Within CCSD(T)//ωB97X-D3(BJ), the gas-phase dissociative ionization e⁻ + SiMe(OH)2 → SiMe(OH) + OH⁺ + 2 e⁻ (remark: not checked against measurements) is found to have a thermodynamic threshold energy at 0 K of 16.82 eV. the gas-phase dissociative electron attachment e⁻ + SiCl2(OEt) → SiCl2⁻ + OEt was studied in CCSD(T)//ωB97X-D3(BJ) (remark: not checked against measurements; a structure keeps a stray imaginary mode), where its thermodynamic threshold energy at 0 K equals 1.90 eV. Within r2SCAN-D4//ωB97X-D3(BJ), the gas-phase dissociative ionization e⁻ + Mo(NtBu)Cl2 → Mo(NtBu)Cl + Cl⁺ + 2 e⁻ (remark: not checked against measurements) is found to have a thermodynamic threshold energy at 0 K of 17.29 eV. the gas-phase dissociative ionization e⁻ + SiCl2(OMe) → SiCl2⁺ + OCH3 + 2 e⁻ was studied in ωB97M-V//ωB97X-D3(BJ) (remark: not checked against measurements), where its thermodynamic threshold energy at 0 K equals 12.47 eV. the polar dissociation of an isolated BCl(NH2)2 molecule to B(NH2)2⁺ and Cl⁻ by electron impact was studied in ωB97M-V//ωB97X-D3(BJ) (remark: not checked against measurements), where its thermodynamic threshold energy at 0 K equals 7.46 eV. Within PBE0-D3(BJ)//ωB97X-D3(BJ), the gas-phase EI fragmentation CHF=CF + e⁻ → [C2HF]⁺ + F + 2e⁻ (parent molecule: 1,2-difluorovinyl radical) (remark: not checked against measurements) is found to have a thermodynamic threshold energy at 0 K of 13.51 eV. Within PBE0-D3(BJ)//ωB97X-D3(BJ), the polar dissociation of an isolated CI2 molecule to CI⁺ and I⁻ by electron impact (remark: not checked against measurements) is found to have a thermodynamic threshold energy at 0 K of 7.91 eV. the gas-phase dissociative ionization e⁻ + SrBr2 → SrBr + Br⁺ + 2 e⁻ was studied in PBE0-D3(BJ)//ωB97X-D3(BJ) (remark: not checked against measurements), where its thermodynamic threshold energy at 0 K equals 15.99 eV. dissociative electron attachment to gas-phase TeBr2 yielding Br⁻ and TeBr was studied in PBE0-D3(BJ)//ωB97X-D3(BJ) (remark: not checked against measurements), where its thermodynamic threshold energy at 0 K equals -1.17 eV. Within r2SCAN-D4//ωB97X-D3(BJ), the gas-phase dissociative electron attachment e⁻ + Sn(iPr)(NMe2) → Sn(NMe2)⁻ + iPr (remark: not checked against measurements) is found to have a thermodynamic threshold energy at 0 K of 1.05 eV. Within CCSD(T)//ωB97X-D3(BJ), the reaction CH2FCHF2(g) + e⁻ → CHF2CHF⁺(g) + H(g) + 2e⁻ (parent molecule: 1,1,2-trifluoroethane) is found to have a thermodynamic threshold energy at 0 K of 13.57 eV. Within r2SCAN-D4//ωB97X-D3(BJ), the gas-phase dissociative electron attachment e⁻ + AsH(tBu) → AsH + tBu⁻ (remark: not checked against measurements) is found to have a thermodynamic threshold energy at 0 K of 2.25 eV. Within B2GP-PLYP-D3(BJ)//ωB97X-D3(BJ), the gas-phase dissociative electron attachment e⁻ + WF6(PMe3) → WF6⁻ + PMe3 (remark: not checked against measurements) is found to have a thermodynamic threshold energy at 0 K of -2.31 eV. Within r2SCAN-D4//ωB97X-D3(BJ), the gas-phase dissociative ionization e⁻ + GaH2(NMe3) → GaH(NMe3) + H⁺ + 2 e⁻ (remark: not checked against measurements) is found to have a thermodynamic threshold energy at 0 K of 15.76 eV. the F-loss channel forming CI3⁻ in DEA to gaseous CFI3 was studied in ωB97M-V//ωB97X-D3(BJ) (remark: not checked against measurements), where its thermodynamic threshold energy at 0 K equals 1.90 eV. the gas-phase dissociative ionization e⁻ + HfCl3(NH2) → HfCl2(NH2) + Cl⁺ + 2 e⁻ was studied in ωB97M-V//ωB97X-D3(BJ) (remark: not checked against measurements), where its thermodynamic threshold energy at 0 K equals 18.27 eV. Within ωB97M-V//ωB97X-D3(BJ), the gas-phase dissociative ionization e⁻ + SnH3(NHMe) → SnH3⁺ + NHMe + 2 e⁻ (remark: not checked against measurements) is found to have a thermodynamic threshold energy at 0 K of 10.35 eV. Within PBE0-D3(BJ)//ωB97X-D3(BJ), the reaction SiF2ClI(g) + e⁻ → SiF2I⁺(g) + Cl(g) + 2e⁻ (remark: not checked against measurements) is found to have a thermodynamic threshold energy at 0 K of 12.89 eV. Within r2SCAN-D4//ωB97X-D3(BJ), the gas-phase dissociative electron attachment e⁻ + Mo(O2CH)3 → Mo(O2CH)2 + O2CH⁻ (remark: not checked against measurements) is found to have a thermodynamic threshold energy at 0 K of 0.78 eV. Within r2SCAN-D4//ωB97X-D3(BJ), the gas-phase dissociative ionization e⁻ + AlMe(nBu) → Al(nBu) + CH3⁺ + 2 e⁻ (remark: not checked against measurements) is found to have a thermodynamic threshold energy at 0 K of 12.22 eV. the gas-phase dissociative ionization e⁻ + TiCl3(NC4H8) → TiCl3⁺ + NC4H8 + 2 e⁻ (ligand: pyrrolidino) was studied in ωB97M-V//ωB97X-D3(BJ) (remark: not checked against measurements), where its thermodynamic threshold energy at 0 K equals 12.08 eV. the gas-phase dissociative electron attachment e⁻ + Zr(NH2)2(NMe2)2 → Zr(NH2)2(NMe2)⁻ + NMe2 was studied in B2GP-PLYP-D3(BJ)//ωB97X-D3(BJ) (remark: not checked against measurements), where its thermodynamic threshold energy at 0 K equals 3.62 eV. the gas-phase dissociative ionization e⁻ + Rh(EtCp)(CO)2 → Rh(CO)2 + EtCp⁺ + 2 e⁻ was studied in ωB97M-V//ωB97X-D3(BJ) (remark: not checked against measurements; a ground state's spin is unsure), where its thermodynamic threshold energy at 0 K equals 11.66 eV. the gas-phase dissociative ionization e⁻ + GeMe2Cl2 → GeMe2Cl⁺ + Cl + 2 e⁻ was studied in CCSD(T)//ωB97X-D3(BJ) (remark: not checked against measurements), where its thermodynamic threshold energy at 0 K equals 11.24 eV. Within PBE0-D3(BJ)//ωB97X-D3(BJ), the gas-phase dissociative ionization e⁻ + Zr(CH2Ph)Cl3 → Zr(CH2Ph)Cl2 + Cl⁺ + 2 e⁻ (remark: not checked against measurements) is found to have a thermodynamic threshold energy at 0 K of 17.66 eV. the gas-phase ion-pair formation e⁻ + SnH(OMe) → SnH⁺ + OCH3⁻ + e⁻ was studied in r2SCAN-D4//ωB97X-D3(BJ) (remark: not checked against measurements), where its thermodynamic threshold energy at 0 K equals 9.21 eV. the gas-phase electron-impact dissociative ionization AlCl + e⁻ → Al⁺ + Cl + 2e⁻ was studied in B2GP-PLYP-D3(BJ)//ωB97X-D3(BJ) (remark: not checked against measurements), where its thermodynamic threshold energy at 0 K equals 11.03 eV. Within CCSD(T)//ωB97X-D3(BJ), the gas-phase dissociative ionization e⁻ + GeH2(SiH3) → GeH(SiH3)⁺ (rearranged) + H + 2 e⁻ (remark: not checked against measurements) is found to have a thermodynamic threshold energy at 0 K of 10.65 eV. Within PBE0-D3(BJ)//ωB97X-D3(BJ), dissociative ionization of gaseous PO2H into P(O)H + O⁺ + 2 e⁻ by electron impact (remark: not checked against measurements) is found to have a thermodynamic threshold energy at 0 K of 19.60 eV. the reaction BOCl(g) + e⁻ → BCl⁺(g) + O(g) + 2e⁻ was studied in B2GP-PLYP-D3(BJ)//ωB97X-D3(BJ) (remark: not checked against measurements), where its thermodynamic threshold energy at 0 K equals 18.02 eV. Within CCSD(T)//ωB97X-D3(BJ), the gas-phase ion-pair formation e⁻ + InMe(NMe2) → In(NMe2)⁺ + CH3⁻ + e⁻ (remark: not checked against measurements) is found to have a thermodynamic threshold energy at 0 K of 7.65 eV. Within PBE0-D3(BJ)//ωB97X-D3(BJ), the gas-phase dissociative electron attachment e⁻ + TiCl(NMe2) → TiCl⁻ + NMe2 (remark: not checked against measurements) is found to have a thermodynamic threshold energy at 0 K of 2.49 eV.